Calculated properties

YNbO4 (P2/c), biaxial ε_∥ = +1.6%, (001) plane / DFT-PBEsol / longest distance from Y to its first shell of neighbours 2.490 Å / strain normal to the (001) plane -1.153 %